r²SCAN predicts that K5RhO4 (Pmmn) has a net magnetization of 0.00 μB/atom.

r²SCAN predicts that Ni6ZnAl (P4/mmm) has a net magnetization of 0.29 μB/atom.

r²SCAN predicts that ScZrAgIn (F-43m) has a net magnetization of 0.30 μB/atom.

r²SCAN predicts that BaV2P2 (I4/mmm) has a net magnetization of 0.00 μB/atom.

r²SCAN predicts that EuGe (Cmcm) has a net magnetization of 3.58 μB/atom.

r2SCAN+rVV10 predicts that FePtSe4 (C2/m) has a net magnetization of 0.00 μB/atom.

r2SCAN+rVV10 gives CsGdCrS3 (Cmcm) a net magnetization of 0.00 μB/atom.

r²SCAN gives Fe14ZnSi (P4/mmm) a net magnetization of 2.24 μB/atom.

r²SCAN gives Ru-1212 (Sr2GdCu2RuO8) (P4/mbm) a net magnetization of 0.21 μB/atom.

r²SCAN predicts that RhV4S8 (P-1) has a net magnetization of 0.00 μB/atom.

r2SCAN+U gives Ni5O4(AsO4)2 (C2) a net magnetization of 0.11 μB/atom.

r²SCAN gives Na3Be2F8 (R-3m) a net magnetization of 0.08 μB/atom.

r²SCAN predicts that Sr10Ca (C2/m) has a net magnetization of 0.20 μB/atom.

r2SCAN+U gives Na3In3CrO8 (R-3m) a net magnetization of 0.00 μB/atom.

r2SCAN+rVV10 gives Cs2ReBr4Cl2 (C2/m) a net magnetization of 0.00 μB/atom.

r²SCAN gives K2Cu3(SeO3)4 (P-1) a net magnetization of 0.00 μB/atom.